{"formula": "scandium-doped AlN, hexagonal BN-like polymorph with planarity enforced, 25% cation-site doping", "case": "epitaxially strained to the (0001) plane of the wurtzite phase at -2% biaxial strain, single Al36Sc12N48 SQS", "xc": "DFT-r2SCAN", "remark": "not checked against measurements", "energy relative to the wurtzite film [meV per formula unit]": 445.5}
{"formula": "indium-doped AlN, hexagonal BN-like polymorph with planarity enforced, 16.7% cation-site doping", "case": "epitaxially strained to the (0001) plane of the wurtzite phase at +3% biaxial strain, single Al40In8N48 SQS", "xc": "DFT (LDA)", "remark": "not checked against measurements", "energy relative to the wurtzite film [meV per formula unit]": 279.3}
{"formula": "boron-doped AlN, hexagonal BN-like polymorph with planarity enforced, 8.33% cation-site doping", "case": "epitaxially strained to the (0001) plane of the wurtzite phase at +1% biaxial strain, single Al44B4N48 SQS", "xc": "DFT-PBEsol", "remark": "not checked against measurements", "energy relative to the wurtzite film [meV per formula unit]": 315.7}
{"formula": "gadolinium-doped GaN, hexagonal BN-like polymorph with planarity enforced, 8.33% cation-site doping", "case": "epitaxially strained to the (0001) plane of the wurtzite phase at -3% biaxial strain, single Ga44Gd4N48 SQS", "xc": "DFT-r2SCAN", "remark": "not checked against measurements", "energy relative to the wurtzite film [meV per formula unit]": 567.1}
{"formula": "lutetium-doped GaN, hexagonal BN-like polymorph with planarity enforced, 16.7% cation-site doping", "case": "epitaxially strained to the (0001) plane of the wurtzite phase at -3% biaxial strain, single Ga40Lu8N48 SQS", "xc": "r²SCAN+rVV10", "remark": "not checked against measurements", "energy relative to the wurtzite film [meV per formula unit]": 578.3}
{"formula": "gallium-doped Al0.67Sc0.33N, hexagonal BN-like polymorph with planarity enforced, 8.33% cation-site doping", "case": "epitaxially strained to the (0001) plane of the wurtzite phase at 0% biaxial strain, single Al28Sc16Ga4N48 SQS", "xc": "DFT (LDA)", "remark": "not checked against measurements", "energy relative to the wurtzite film [meV per formula unit]": 198.8}
{"formula": "zinc and silicon co-doped AlN, hexagonal BN-like polymorph with planarity enforced, 8.33% and 8.33% of cation sites respectively", "case": "epitaxially strained to the (0001) plane of the wurtzite phase at -3% biaxial strain, single Al40Zn4Si4N48 SQS", "xc": "DFT (LDA)", "remark": "not checked against measurements", "energy relative to the wurtzite film [meV per formula unit]": 672.0}
{"formula": "indium-doped AlN, hexagonal BN-like polymorph with planarity enforced, 33.3% cation-site doping", "case": "epitaxially strained to the (0001) plane of the wurtzite phase at -2% biaxial strain, single Al32In16N48 SQS", "xc": "DFT (LDA)", "remark": "not checked against measurements", "energy relative to the wurtzite film [meV per formula unit]": 651.1}
{"formula": "yttrium-doped GaN, hexagonal BN-like polymorph with planarity enforced, 8.33% cation-site doping", "case": "epitaxially strained to the (0001) plane of the wurtzite phase at -2% biaxial strain, single Ga44Y4N48 SQS", "xc": "DFT-r2SCAN", "remark": "not checked against measurements", "energy relative to the wurtzite film [meV per formula unit]": 572.0}
{"formula": "boron-doped GaN, hexagonal BN-like polymorph with planarity enforced, 16.7% cation-site doping", "case": "epitaxially strained to the (0001) plane of the wurtzite phase at 0% biaxial strain, single Ga40B8N48 SQS", "xc": "r²SCAN+rVV10", "remark": "not checked against measurements", "energy relative to the wurtzite film [meV per formula unit]": 415.5}
{"formula": "layered-hexagonal AlN with zero layer buckling imposed", "case": "epitaxially strained to the (0001) plane of the wurtzite phase at -1% biaxial strain", "xc": "HSE06 on r²SCAN+rVV10 geometries", "remark": "not checked against measurements", "energy relative to the wurtzite film [meV per formula unit]": 514.1}
{"formula": "layered hexagonal (held flat) AlN with Mg on 16.7% of the cation sites and Ta on 8.33% of the cation sites", "case": "clamped to the wurtzite phase's (0001) plane at -3% biaxial strain, one quasi-random Al36Mg8Ta4N48 cell", "xc": "DFT (LDA)", "remark": "not checked against measurements", "energy relative to the wurtzite film [meV per formula unit]": 536.2}